Calculated properties

With DD-r²SCAN, we obtain for Se at the O position in quartz (SiO₂) (P3₂21) (net spin moment: 1 μB for charge -1, 0 μB for charge -2, metastable defect configuration for charge -1) (remark: one charge is never the lowest (negative U); such values missed their lab check) an emission linewidth at 0 K for electron capture by the -1 charge state of 0.56 eV and an emission FWHM at 0 K for hole capture in charge state -2 of 0.55 eV.
Calculations on Ti at the Si position neighboring a C vacancy in 4H-SiC (hk pair with h on the C sublattice and k on the Si sublattice, net magnetic moment 0 μB when the charge is 0 and 1 μB when it is -1) with DFT-r2SCAN (remark: the spin is unsure; a lower electronic state was found; such values missed their lab check) yield an emission linewidth at 0 K for electron capture by the 0 charge state of 0.38 eV and an emission FWHM at 0 K for hole capture in charge state -1 of 0.37 eV.
Calculations on Ru on Ga's site in zinc-blende GaAs (F-43m) (net spin 0 μB at charge +1 and 1 μB at charge 0) with HISS (remark: such values missed their lab check) yield an emission linewidth at 0 K for electron capture by the +1 charge state of 0.14 eV and an emission FWHM at 0 K for hole capture in charge state 0 of 0.13 eV.
Calculations on S at the O position in monoclinic InGaZnO₄ (P2/m) (cation-ordered model, O sublattice site surrounded by 1 Ga + 3 In at 2.15 Å on average, spin moment 1 μB at charge +5 and 0 μB at charge +4, higher-energy local minimum at charge +4) with DFT-HSE06 (remark: it has rearranged away from the named sites; one charge is never the lowest (negative U); an unsure charge correction; such values missed their lab check) yield an emission linewidth at 0 K for electron capture by the +5 charge state of 0.63 eV.
Calculations on F on N's site in wurtzite GaN (P63mc) (net spin 1 μB at charge +1 and 0 μB at charge 0) with HISS (remark: one charge is never the lowest (negative U); such values missed their lab check) yield an emission FWHM at 0 K for hole capture in charge state 0 of 0.46 eV.
Calculations on interstitial Ti in monoclinic HfO2 (P21/c) (net spin 1 μB at charge -1 and 0 μB at charge -2) with DFT-r2SCAN (remark: one charge would lose its carrier to a band; the host also self-traps holes; such values missed their lab check) yield an emission FWHM at 0 K for hole capture in charge state -2 of 0.41 eV.
With DD-r²SCAN, we obtain for P on Al's site in alpha-Al2O3 (R-3c) (net spin 0 μB at charge -2 and 1 μB at charge -3) (remark: a lower electronic state was found; one charge is never the lowest (negative U); such values missed their lab check) an emission FWHM at 0 K for hole capture in charge state -3 of 0.76 eV.
Calculations on P on O's site in MgO (Fm-3m) (net spin 1 μB at charge 0 and 0 μB at charge -1) with DFT-HSE06 (remark: such values missed their lab check) yield an emission linewidth at 0 K for electron capture by the 0 charge state of 0.65 eV.
With DD-r²SCAN, we obtain for P on O's site in bixbyite In2O3 (Ia-3) (net spin 1 μB at charge +4 and 0 μB at charge +3) (remark: it has rearranged away from the named sites; one charge is never the lowest (negative U); one vibration describes it poorly; the host also self-traps holes; such values missed their lab check) an emission FWHM at 0 K for hole capture in charge state +3 of 0.34 eV.
With DFT-HSE06, we obtain for a N vacancy neighboring a Si vacancy in beta-Si₃N₄ (P6₃/m) (3-fold Si-coordinated N site, mean distance 1.73 Å, total magnetic moment 1 μB for q = -2 and 0 μB for q = -3) (remark: one charge is never the lowest (negative U); such values missed their lab check) an emission linewidth at 0 K for electron capture by the -2 charge state of 0.60 eV and an emission FWHM at 0 K for hole capture in charge state -3 of 0.48 eV.
With HISS, we obtain for Zn at the Al position in wurtzite AlN (M_tot = 1 μ_B at q = 0, M_tot = 0 μ_B at q = -1) (remark: such values missed their lab check) an emission linewidth at 0 K for electron capture by the 0 charge state of 0.55 eV.
Calculations on C at an interstitial site neighboring H at an interstitial site in diamond cubic Si (M_tot = 0 μ_B at q = +1, M_tot = 1 μ_B at q = 0) with DD-r²SCAN (remark: such values missed their lab check) yield an emission FWHM at 0 K for hole capture in charge state 0 of 0.14 eV.
With DD-r²SCAN, we obtain for Zn at the La position in hexagonal La₂O₃ (M_tot = 1 μ_B at q = 0, M_tot = 0 μ_B at q = -1) (remark: the same atoms are lower as another defect; such values missed their lab check) an emission linewidth at 0 K for electron capture by the 0 charge state of 0.47 eV.
Calculations on a substitutional Ni dopant in diamond-cubic Ge (Fd3̄m) (M_tot = 1 μ_B at q = -1, M_tot = 2 μ_B at q = -2) with DFT-r2SCAN (remark: the spin is unsure; such values missed their lab check) yield an emission FWHM at 0 K for hole capture in charge state -2 of 0.04 eV.
With DD-r²SCAN, we obtain for Fe at the In position in ZB InP (M_tot = 5 μ_B at q = 0, M_tot = 4 μ_B at q = -1) (remark: this level is far from its measurements; such values missed their lab check) an emission linewidth at 0 K for electron capture by the 0 charge state of 0.12 eV and an emission FWHM at 0 K for hole capture in charge state -1 of 0.12 eV.
Calculations on Si at the Zr position in monoclinic ZrO₂ (net spin moment: 1 μB for charge +1, 0 μB for charge 0, metastable defect configuration for charge +1) with HISS (remark: such values missed their lab check) yield an emission linewidth at 0 K for electron capture by the +1 charge state of 0.66 eV.
With HISS, we obtain for a substitutional Mo dopant in cubic diamond (C) (M_tot = 0 μ_B at q = +2, M_tot = 1 μ_B at q = +1) (remark: such values missed their lab check) an emission linewidth at 0 K for electron capture by the +2 charge state of 0.20 eV.
Calculations on Cu on Ga's site in β-Ga2O3 (C2/m) (on the Ga site with 6 O neighbours at a mean 2.00 Å, net spin 2 μB at charge 0 and 1 μB at charge -1) with HISS (remark: such values missed their lab check) yield an emission linewidth at 0 K for electron capture by the 0 charge state of 0.59 eV.
Calculations on Co at the B position in c-BAs (M_tot = 2 μ_B at q = 0, M_tot = 3 μ_B at q = -1) with DD-r²SCAN (remark: such values missed their lab check) yield an emission linewidth at 0 K for electron capture by the 0 charge state of 0.11 eV and an emission FWHM at 0 K for hole capture in charge state -1 of 0.09 eV.
Calculations on a Si vacancy in zircon-type HfSiO₄ (net spin moment: 1 μB for charge -3, 0 μB for charge -4, metastable defect configuration for charge -3) with HISS (remark: one charge is never the lowest (negative U); an unsure charge correction; such values missed their lab check) yield an emission linewidth at 0 K for electron capture by the -3 charge state of 0.61 eV.
Calculations on Pt at the Si position in zinc-blende Si₀.₅Ge₀.₅ (F4̄3m) (atomically ordered alloy, net magnetization 2 μB/cell (q = 0), 1 μB/cell (q = -1)) with DFT-HSE06 (remark: the same atoms are lower as another defect; the spin is unsure; such values missed their lab check) yield an emission linewidth at 0 K for electron capture by the 0 charge state of 0.09 eV and an emission FWHM at 0 K for hole capture in charge state -1 of 0.10 eV.
With DD-r²SCAN, we obtain for an In vacancy in CuAu-I ordered In₀.₅Ga₀.₅As (M_tot = 2 μ_B at q = -1, M_tot = 1 μ_B at q = -2) (remark: such values missed their lab check) an emission FWHM at 0 K for hole capture in charge state -2 of 0.09 eV.